DFT results

Task: estimate the PET-OMat-S (machine-learned potential) result for neutral H at an interstitial site (H_{i}) in V6MnCo [P4/mmm] (32-atom supercell, referenced to the pure elements).
Answer: defect formation energy 0.10 eV

Q: What does r2SCAN give for a neutral native Zn interstitial (Zn_{i}) in Ca3Au4Zn2In2 [P-3m1] (33-atom supercell, referenced to the pure elements) (remark: doubtful)?
A: The defect formation energy is 0.25 eV.